a gas-phase ligand-exchange intermediate (reactants MoH(O)2Cl + AlH3, products MoH2(O)2 + AlH2Cl) (singlet state, reacting bonds present: old Mo–Cl and new Mo–H only) was studied in ωB97X-D3(BJ), where its length of the Mo–Cl bond that is cleaved in the reaction equals 2.29 Å, its Mo-Cl MBO (bond broken on reaction) equals 0.99, its length of the Al–H bond that is cleaved in the reaction equals 4.50 Å, its Al-H MBO (bond broken on reaction) equals 0.00, its distance between the Mo and H atoms that become bonded in the reaction equals 1.66 Å and its Mayer bond order of the new Mo–H bond made by the reaction equals 0.90. The band of the symmetric Zn-O stretch of O bonded to Al and three Zn (mixed with the motion of the slab's own bonds; one mode per cell) at the reacting site before the step AlMe2* → AlMe* + Me* (earlier: AlMe3 monomer dissociates at its bond to Me) on clean a-InGaZnO4 (cell covering 1.2 square nanometres) was studied in rev-vdW-DF2 (remark: such values missed their lab check in r2SCAN+rVV10; one small patch, and a learned potential made the glass; less sure, as it couples to atoms that were held), where its harmonic frequency equals 504 cm^-1. The band of the symmetric S-H stretch of hydrogen-bonded SH2 bonded to Zn (one mode per cell) at the reacting site after the step S-H* + MoO2Cl2 → S-MoO2Cl* + HCl on zinc-blende ZnS(110), with one H2S for each top Zn, a third of them split into SH and H (1.2 nm² cell) was studied in r²SCAN+rVV10 (remark: the product may have lower forms), where its bond length averaged over the stretching bonds equals 1.368 Å, its longitudinal interatomic force constant (Cartesian IFC) of the bond equals 20.1 eV/Å² and its H-bond length d(H···S) equals 2.48 Å. Within HSE06 on r²SCAN geometries, Rh interstitial in a-Ga2O3 (Fermi energy at midgap) (remark: not checked against measurements; a learned potential made the glass) is found to have a most stable charge state of 2 e. I_i migration in Al1 Os1 (space group No. 221) (stable configuration: substitutional I on the Al sublattice plus the ejected Al atom) was studied in RPBE on rescaled r²SCAN geometries (remark: not checked against measurements; the lowest interstitial has a host atom off its site, which may take a high barrier to reach; the small cell strains the interstitial, raising its energy; the small cell strains the saddle, raising its energy; reaching this path from the most stable site may cost more), where its activation barrier for 3D migration neglecting zero-point vibrational energy equals 0.91 eV and its activation energy for three-dimensional migration including r2SCAN zero-point energy equals 0.91 eV. gaseous VCl3(NiPr2) (name: trichloro(diisopropylamido)vanadium) was studied in ωB97M-V//ωB97X-D3(BJ), where its ΔE for anion relaxation from the neutral equilibrium structure equals -0.50 eV. Within r²SCAN+rVV10, the band of the antisymmetric Si-C stretch of CH3 bonded to Si (mixed with the rock of CH3 bonded to Si; one mode per cell) at the reacting site after the step O-H* + SiMe3(NMe2) → O-SiMe3* + HNMe2 on hydroxyl-covered α-Al2O3(1-102) with terminal OH at 4.1/nm² and bridge-bonded OH at 4.1/nm² (cell covering 1.2 square nanometres) (remark: such values missed their lab check in r2SCAN+rVV10; the product may have lower forms) is found to have a harmonic frequency of 687 cm^-1. Within r²SCAN, an O atom (bonded to 1 In and 3 Zn; 3.90 Å from the defect) at an O vacancy holding one H (charge +1; as H on metal; the missing O was bonded to 1 In and 2 Zn; nearest metals Zn at 1.8 Å, In at 2.0 Å, Zn at 2.6 Å, Zn at 3.4 Å and Zn at 3.4 Å) in amorphous In-Ga-Zn-O (In:Ga:Zn = 2:1:3) (remark: not checked against measurements; a learned potential made the glass; without the cell's charged background, about 0.2 eV higher per unit of positive charge; with the core hole its sign may differ) is found to have an initial-state O 1s core-level shift (CLS) from the mean O binding energy in the defect-free film of -0.46 eV and an initial-state contribution to the O 1s binding energy shift, referenced to the same atom with no defect present of -0.01 eV. Within DD-PBE0 on HSE06 geometries, manganese substituting for titanium (Mn_Ti) in rutile (titanium dioxide) (charge 0, spin 3/2, about D2h symmetry, nucleus: Ti with 6 O at 1.92 to 2.00 Å, 3.56 Å from the atom with the most spin, mean of 4 alike) (remark: not checked against measurements) is found to have an e²qQ/h of ⁴⁷Ti of -20.3 MHz. W on Hf's site in HfZrO4 (space group Pc) (polar orthorhombic phase, Hf and Zr in alternate (001) planes, charge +1, spin 1/2, about C1 symmetry, nucleus: O with 1 W at 2.03 Å, 1 Hf at 2.09 Å and 1 Zr at 2.20 Å, 2.03 Å from the atom with the most spin) was studied in DD-PBE0 on HSE06 geometries, where its ¹⁷O Fermi contact term equals 1.21 MHz, its ¹⁷O dipolar hyperfine coupling T (A∥ = a_iso + 2T) equals -3.70 MHz, its ¹⁷O quadrupole coupling constant equals 3.02 MHz and its N↑ − N↓ in the atom's Voronoi cell equals 0.025 electrons. A Ga atom (bonded to 4 O and 1 H; to 5 O without the defect; 2.10 Å from the defect) at an O vacancy holding one H (charge +1; as H on metal; the missing O was bonded to 2 Ga and 2 Zn; nearest metals Ga at 1.8 Å, Ga at 2.1 Å, Zn at 2.4 Å, Zn at 2.4 Å and Zn at 3.5 Å) in amorphous Ga-Zn mixed oxide with a molar Ga-to-Zn ratio of 1:1 was studied in r²SCAN (remark: not checked against measurements; a learned potential made the glass; without the cell's charged background, about 0.2 eV higher per unit of positive charge; with the core hole its sign may differ), where its initial-state Ga 1s core-level shift (CLS) from the mean Ga binding energy in the defect-free film equals 0.78 eV and its initial-state contribution to the Ga 1s binding energy shift, referenced to the same atom with no defect present equals 0.70 eV. Within r²SCAN on r²SCAN+rVV10 geometries, a surface Zr atom (bonded to 6 O; 1.3 Å below the adsorbate-free surface's top heavy atom) beside the adsorbed product of the step O-H* + GaMe3 → O-GaMe2* + CH4 on surface-hydroxylated m-ZrO2(-111) (4.5 OH_br/nm²) (θ = 0.75 nm⁻²) (remark: the product may have lower forms) is found to have a ground-state Bader charge of Zr of 2.64 e and a Bader charge on Zr in the core-hole state, including the charge of the hole of 2.68 e. Within r²SCAN+rVV10, W-site-doped 2H-WS2 (P63/mmc) with an atomic ratio Fe/(W + Fe) of 4.17% (7.7×10²⁰ cm⁻³) (bulk layered crystal, neutral periodic doping, lattice not relaxed after doping (undoped r2SCAN+rVV10), site symmetry -6m2) (remark: not checked against measurements; another form is close in energy, and other methods may prefer it) is found to have an interatomic distance from Fe averaged over its first nearest neighbors (1NN) of 2.425 Å, a Fe displacement from the substitutional site of 0.00 Å, a magnetic moment per dopant atom of 2.01 Bohr magnetons, an average nearest-neighbor distance of the replaced atom in the undoped crystal of 2.409 Å, a mean linear eigenstrain of the cell of 0.001 % and a lattice strain parallel to c on releasing the cell constraint of -0.225 %. Within r²SCAN, an O atom (bonded to 3 In and 1 Zn; 3.22 Å from the defect) at an O vacancy with two H 4.3 Å away (charge 0; as two H on metals; the missing O was bonded to 4 In; the metals nearest to the vacant site are In at 2.2 Å, In at 2.7 Å, In at 2.7 Å, In at 2.9 Å and Zn at 3.0 Å) in amorphous In-Zn mixed oxide with a molar In-to-Zn ratio of 1:2 (remark: such values missed their lab check; a learned potential made the glass; includes a lasting rearrangement of the glass) is found to have a ¹⁷O C_Q of 2.15 MHz and a quadrupolar asymmetry parameter ηQ of 0.14. The carbon-yttrium pair (C_O–Y_Hf) in baddeleyite-type hafnia (charge +3, on the O site with 3 Hf at 2.04 to 2.14 Å, atom: C with 2 O at 1.29 to 1.30 Å, 1 Hf at 2.27 Å and 1 Y at 2.70 Å, part of the defect) was studied in PBEsol ΔSCF on r²SCAN geometries (remark: such values missed their lab check; less sure, as charge may have moved towards the hole), where its C 1s BE shift referenced to the C_i defect with charge +4 equals -3.25 eV. interstitial O in a stack of amorphous Ta2O5 between TiN(001) electrodes with 5.2 more O per nm² (8.7 Å from the electrode's outer plane at interface 1, in the amorphous Ta2O5, 8.6×10¹³ per cm²) was studied in LAK (remark: one site in one model), where its charge state at the electrode Fermi level equals -2 e, its electrons donated by the defect to the electrode (Bader) equals -0.52 and its atoms-in-molecules (AIM) net charge on the oxygen atom equals -1.33 e.